Calculated properties

Compound  Symmetry  System  Method  Remark  Result
hexagonal zirconium monoxide  No. 189  Re dopant on a Zr site (3-fold site), 1 in 18  r2SCAN meta-GGA  doubtful  average bond length at the dopant site (3 nearest neighbors) 2.246 Å
Ge2BiGaTe5  R3m  Al substituting for Ge (site 1 of 2), 25% Al  rVV10  -  DOS within ~0.4 eV of E_F 0.398 states/eV per atom